Simulation summary

CeOHI in #166 / r²SCAN+D3(BJ) / E$_{form}$: -2.09 eV per atom